First-principles data

Q: What does HSE06 give for an O vacancy with Mg in place of Hf beside it near the interface of monoclinic HfO2(001) on amorphous SiO2 (0.7 Å into the monoclinic HfO2 from interface 1) (remark: one site in one model; this method missed its lab check)?
A: The Fermi contact coupling of 177Hf at the atom carrying the most spin, charge state -1 is 571.3 MHz.